With HSE06, we obtain for a P atom occupying a Se lattice site (P_{Se}) in lanthanum sesquiselenide (La2Se3) (R-3c, #167) (doped with 16.7% phosphorus) a calculated widest gap near the Fermi level of 1.284 eV, a calculated gap between filled and empty levels of 1.197 eV, a net spin moment of the cell of 1 μB and a largest spin moment on one atom of 0.325 μB. In experiments on undoped La2Se3 (I-43d), the band gap is 2.3 eV.